Computed values

At the RPBE level, the bcc W Σ3(111)[1-10] symmetric tilt grain boundary with interstitial B (uniaxial tensile strain along the GB normal at 0 K with fixed transverse dimensions, one boron atom per 0.17 nm² of GB, bicrystal of 30 sites, 4.5 Å wide at its narrowest, 14 Å between GBs) (remark: not checked against measurements; too small to tell from the scatter between runs) shows a change in ideal tensile strength relative to the clean grain boundary of -1.6 %.